[DFT (PBEsol)] BiHfPd in #189: volume = 20 Å³/atom